| crystal | method | Nb Hirshfeld charge (first reactant) [e] | second reactant's reacting O–H bond length [Å] | MBO of the reacting O–H bond in reactant 2 | net atomic charge of O in the second reactant from Hirshfeld analysis [e] |
|---|---|---|---|---|---|
| gas-phase oxidative addition NbHCp2 + CH3OH → NbH2(CH3O)Cp2 | ωB97X-D3(BJ) | 0.39 | 0.96 | 0.98 | -0.26 |